DFT results

With r2SCAN+rVV10 with HSE06 band edges, we obtain for interstitial C in zinc-blende InP [F-43m] (in the growth that favours it most) an energy of formation for net charge -2 with the electron chemical potential at the VBM of 7.91 eV.

Calculations on Al on C's site in Mg2C3 [Pnnm] (site 2a at 0 0 0) with r2SCAN with HSE06 band edges (remark: further charges may be stable) yield an unpaired-electron count n_unp at a net charge of +3 of 0.00, an unpaired-electron count n_unp at a net charge of +2 of 1 and an unpaired-electron count n_unp at a net charge of -1 of 0.00.